Calculated properties

Calculations on SnSe3 (P4/mmm, #123) with HSE06 (remark: doubtful) yield an electronic DOS in a window of about ±0.2 eV centered on the Fermi energy of 0.385 states/eV per atom and a mean magnitude of the group velocity on the Fermi surface of 9.131 10⁵ m/s.
Calculations on Al3Ru2 (P-3m1, #164) with MVS yield an electronic DOS in a window of about ±0.2 eV centered on the Fermi energy of 0.354 states/eV per atom.
Calculations on CuTaSi2 (P4/nmm, #129) with MS-B86bl yield an electronic DOS in a window of about ±0.2 eV centered on the Fermi energy of 0.169 states/eV per atom.
Calculations on Cu3MgB (Pm-3m, #221) (using the MgNi3B cell parameters) with HSE06 yield an electronic DOS in a window of about ±0.2 eV centered on the Fermi energy of 0.206 states/eV per atom.
Calculations on NbTaHf2C4 (P2/m, #10) (using the Ti2TaNbC4 cell parameters) with r2SCAN yield an electronic DOS in a window of about ±0.2 eV centered on the Fermi energy of 0.258 states/eV per atom.
Calculations on Be2Au (Fd-3m) with SCAN yield an electronic DOS in a window of about ±0.2 eV centered on the Fermi energy of 0.119 states/eV per atom.
With MS1, we obtain for RhTaTi2 (P4/mmm, #123) an electronic DOS in a window of about ±0.2 eV centered on the Fermi energy of 0.925 states/eV per atom and a mean magnitude of the group velocity on the Fermi surface of 3.437 10⁵ m/s.
Calculations on Ta3Nb3Ir2 (R32) with HSEsol+SOC yield an electronic DOS in a window of about ±0.2 eV centered on the Fermi energy of 0.325 states/eV per atom.
With LDA, we obtain for XA-type CoFe2Si ((001) in-plane biaxial strain of +1.5%) an electronic DOS in a window of about ±0.2 eV centered on the Fermi energy of 0.586 states/eV per atom, a mean magnitude of the group velocity on the Fermi surface of 3.101 10⁵ m/s, a spin polarization ratio near the Fermi energy of -1.83 %, a maximum site-projected spin moment of 2.461 μ_B, an E_strained − E_unstrained of 3.419 meV per atom and an avg. in-plane stress (+ = tension) of 3.918 GPa.
With PBEsol, we obtain for Sn4CuPd2 (R-3m, #166) (P = 4 GPa) an electronic DOS in a window of about ±0.2 eV centered on the Fermi energy of 0.347 states/eV per atom.
Calculations on LiMoTa2 (P4/mmm, #123) with PBEsol yield an electronic DOS in a window of about ±0.2 eV centered on the Fermi energy of 0.798 states/eV per atom, a mean magnitude of the group velocity on the Fermi surface of 3.734 10⁵ m/s, a Voigt–Reuss–Hill shear modulus of 63.76 GPa, a Hill-averaged Young's modulus of 167.6 GPa, an elastic stiffness c11 of 272.1 GPa and an elastic stiffness c12 of 125.9 GPa.
With r2SCAN, we obtain for AuSc2Mg (P4/mmm, #123) an electronic DOS in a window of about ±0.2 eV centered on the Fermi energy of 0.731 states/eV per atom, a mean magnitude of the group velocity on the Fermi surface of 3.717 10⁵ m/s, a ħω_p (directional average) of 4.241 eV, an unscreened plasma energy in the basal plane of 4.628 eV, a bare c-axis plasma frequency ωp,c of 3.334 eV and a directionally averaged resistivity–mean free path product of 12.66 10⁻¹⁶ Ω m².
Calculations on SnTi2Zr2Sb (I4mm, #107) with r2SCAN yield an electronic DOS in a window of about ±0.2 eV centered on the Fermi energy of 0.779 states/eV per atom.
With PBEsol, we obtain for PtFe2Mn (R-3m, #166) (remark: not the ground state) an electronic DOS in a window of about ±0.2 eV centered on the Fermi energy of 1.123 states/eV per atom, a mean magnitude of the group velocity on the Fermi surface of 2.598 10⁵ m/s, a spin polarization ratio near the Fermi energy of 9.13 %, a Voigt–Reuss–Hill shear modulus of 71.38 GPa, a Hill-averaged Young's modulus of 189.0 GPa and an elastic stiffness c11 of 334.9 GPa.
Calculations on Y3MgC (Pm-3m, #221) (+3% uniaxial deformation along [110]) with LDA yield an electronic DOS in a window of about ±0.2 eV centered on the Fermi energy of 1.358 states/eV per atom.
With HSE06, we obtain for Ti2AgAl3 (R-3m) an electronic DOS in a window of about ±0.2 eV centered on the Fermi energy of 0.283 states/eV per atom, a spin polarization ratio near the Fermi energy of -50.64 %, a Voigt–Reuss–Hill shear modulus of 79.07 GPa, a Hill-averaged Young's modulus of 194.1 GPa, an elastic stiffness c11 of 220.9 GPa and an elastic stiffness c12 of 66.29 GPa.
Calculations on TaZr2HfN4 (P2/m, #10) with r2SCAN yield an electronic DOS in a window of about ±0.2 eV centered on the Fermi energy of 0.345 states/eV per atom.
With r2SCAN, we obtain for NbTaSi (Fmmm, #69) an electronic DOS in a window of about ±0.2 eV centered on the Fermi energy of 0.570 states/eV per atom.
Calculations on Al2LaSi2 (P-3m1, #164) ((0001) in-plane biaxial strain of +3%, no out-of-plane cell relaxation) with r²SCAN+rVV10 yield an electronic DOS in a window of about ±0.2 eV centered on the Fermi energy of 0.362 states/eV per atom, an E_strained − E_unstrained of 19.28 meV per atom and an avg. in-plane stress (+ = tension) of 4.463 GPa.
Calculations on MnP-type NiGe ((001) in-plane biaxial strain of -1%) with PBEsol yield an electronic DOS in a window of about ±0.2 eV centered on the Fermi energy of 0.319 states/eV per atom, an E_strained − E_unstrained of 1.768 meV per atom and an avg. in-plane stress (+ = tension) of -2.207 GPa.
Calculations on AgPdO2 (Pmmm) with WC yield an electronic DOS in a window of about ±0.2 eV centered on the Fermi energy of 0.426 states/eV per atom and a mean magnitude of the group velocity on the Fermi surface of 3.289 10⁵ m/s.
Calculations on RuNb2TiN4 (P-3m1, #164) (using the TiMo2RuN4 cell parameters) with HSE06 yield an electronic DOS in a window of about ±0.2 eV centered on the Fermi energy of 0.495 states/eV per atom.
With r²SCAN-L, we obtain for ScCaBa2Sb2 (P-4m2, #115) an electronic DOS in a window of about ±0.2 eV centered on the Fermi energy of 1.412 states/eV per atom.
With PBEsol, we obtain for YScAg4 (C2/m) an electronic DOS in a window of about ±0.2 eV centered on the Fermi energy of 0.406 states/eV per atom, a Voigt–Reuss–Hill shear modulus of 39.34 GPa, a Hill-averaged Young's modulus of 103.7 GPa, a Poisson's ratio (Hill) of 0.318, a polycrystalline longitudinal sound velocity of 4.264 km s⁻¹ and an aggregate shear-wave velocity VS of 2.201 km s⁻¹.